Calculated properties

Compound; Symmetry; Method; Remark; Alloy formation enthalpy from the F-43m parent compounds GaAs and GaSb [meV per atom]
ordered GaSb0.75As0.25; P-43m, No. 215; RPBE; doubtful: it includes the strain energy of another functional's geometry; 19.78